First-principles data

Zr5Re24 (I-43m) by DFT-r2SCAN -> unscreened plasma energy of free electrons 1.77 eV, sunlight absorbed by an opaque piece 39 %, daylight through a 10 nm film 11 %, mean interband ε2 from 800 to 2500 nm 50
Ti8NiPd3 (P4/mmm) by DFT-r2SCAN -> reflectance (450 nm) 56 %, reflectance (550 nm) 60 %, reflectance (633 nm) 61 %, reflectance (650 nm) 61 %
C6H10N2Na2O10S2Zn (#14) by r2SCAN+rVV10 -> hydrostatic bulk modulus 27.7 GPa
MgPdTeO6 (P-31c) by DFT-r2SCAN -> distance to the next valence band 0.00 eV
CaCuTe3Y (#11) by r2SCAN+rVV10 -> shear modulus 18.9 GPa, Young's modulus 49.3 GPa, Poisson ratio 0.30, density 5.49 g/cm³, hydrostatic bulk modulus 41.4 GPa, universal anisotropy index 2.0
AgAuHfMg (#216) by DFT-r2SCAN -> interband ε2 (3 eV) 8.6, interband ε2 (5 eV) 7.1
CdO6PuRh (#163) by DFT-HSE06 -> computed band gap 1.70 eV
AuH2K (#62) by r2SCAN shifted to the HSE06 gap -> refractive index at long wavelengths 1.97, electronic permittivity 3.89, refractive index at 589 nm 2.08, birefringence at long wavelengths 0.136, birefringence at 589 nm 0.231, Abbe number 11